At the PBEsol level, Pb substituting for Cu in Ba2Cu2SSe2 (C2/m) (1 in 8) (remark: doubtful) shows a substitution energy E_sub of 1.2 eV.
According to r²SCAN+rVV10, a selenium dopant on a phosphorus site (Se_P) in calcium ruthenium iron phosphide CaRuFeP2 (No. 119) (1/10 substitution) has a substitution energy E_sub of 1.2 eV.
At the PBEsol level, a gallium dopant on a zinc site (Ga_Zn) (8-fold site) in Ca2Ag4Zn3Al intermetallic (No. 21) (1/9 substitution) shows a substitution energy E_sub of -0.3 eV.
At the PBEsol level, a gold dopant on a zinc site (Au_Zn) in BaZnSn2 intermetallic (No. 15) (1/8 substitution) shows a substitution energy E_sub of -0.6 eV.